We ran HSE06 on Zr incorporated on the Hf sublattice (Zr<sub>Hf</sub>) in ferroelectric orthorhombic hafnium oxide (charge -1, spin 1/2, about C1 symmetry, nucleus: Hf with 7 O at 2.04 to 2.27 Å, 3.52 Å from the atom with the most spin) (remark: hardly checked against measurements for such a metal; the electron may be partly the host's own; the isotropic part lacks core polarization) and found that its isotropic ¹⁷⁷Hf hyperfine coupling a is 15.6 MHz and its axial ¹⁷⁷Hf hyperfine coupling b (A∥ = a + 2b) is 0.42 MHz.